Simulation summary

With r2SCAN, we obtain for Rh<sub>8</sub>Ni(110) surface (I4/mmm) (22.5 Å thick film) a work function of 5.1 eV.
Calculations on SnIn2Te4 (C2/m) with HLE17 yield a density of electronic states g(E) within roughly 0.4 eV on either side of the Fermi level of 0.225 states/eV per atom.
With HSE06, we obtain for AcBr<sub>2</sub>I(010) surface (Cmcm) (12.2 Å thick film) a mean NN distance of 3.240 Å, a z<sub>max</sub> − z<sub>min</sub> of the slab's atomic positions of 11.35 Å and a shortest interatomic distance of 3.209 Å.
Calculations on Sn incorporated on the C sublattice (SnC) (site 3 of 3) in 6H-SiC (P6<sub>3</sub>mc) (1/24 substitution) with SevenNet-l3i5 (machine-learned potential) (remark: doubtful: the cell, or its vacuum, may be too small for this result) yield a ΔE<sub>sub</sub> of 6.0 eV.
Calculations on Tl incorporated on the In sublattice (TlIn) in CrCo<sub>2</sub>In Heusler alloy (1/8 substitution) with r2SCAN yield a density of electronic states g(E) within roughly 0.4 eV on either side of the Fermi level of 1.060 states/eV per atom, a spin polarization around the Fermi energy of 11.96 %, a net spin magnetisation per cell of 30.04 μ_B and a largest local spin magnetic moment μ<sub>spin</sub> of 2.296 μ_B.
Calculations on KGdPdO<sub>3</sub>(100) surface (C2/m) (6.3 Å thick film) with r2SCAN yield a conduction band minimum below the vacuum level of 2.4 eV.
Calculations on Cd<sub>2</sub>Zn<sub>4</sub>STe<sub>4</sub>Se (Cm) with PBEsol yield a m<sub>e</sub>* of 0.08 m0.
Calculations on O substituting for Br in a sheet of RhTeBr (1 in 12) with r2SCAN yield a conduction band minimum below the vacuum level of 4.9 eV.
Calculations on Cu incorporated on the Ge sublattice (CuGe) (next to 1 S and 2 Se) in Ge<sub>7</sub>S<sub>3</sub>SeTe<sub>3</sub> (P1) (1/14 substitution) with PBEsol yield an a-axis lattice constant of 3.894 Å, a lattice constant b of 4.188 Å, a cell length c of 19.86 Å, a mean dopant–neighbour distance over the 3 closest atoms of 2.316 Å and a ΔV/V (per-atom volumes) of -0.804 %.
Calculations on perovskite LuGaO<sub>3</sub> with r2SCAN+D4 yield a cell volume per atom of 11 Å^3/atom.
Calculations on the (010) surface of Au2Ag6Sb (Immm) (17.4 Å film) with r2SCAN yield a surface energy per unit area of 0.9 J m-2.
Calculations on ZrAgAl(110) surface (Cmcm) (9.1 Å thick film) with HISS yield a work function of 3.2 eV.